DFT results

the reaction Ru(Me-amd)2(CO)2* → Ru(Me-amd)(CO)2* + Me-amd* on Ru(10-15) precovered with 23.6 B per nm², 1.69 nm² cell, Me-amd: N,N'-dimethylacetamidinate by optB88-vdW//rev-vdW-DF2 (remark: the same calculation in rev-vdW-DF2 missed its lab check on clean surfaces' barriers; the search may have missed a lower arrangement of the layer; the barrier may be too low, as DFT didn't follow the whole path; it binds differently on the clean surface; the clean surface's cell may differ in width) → change in transition-state energy from the clean surface, with both energies relative to the gas 3.15 eV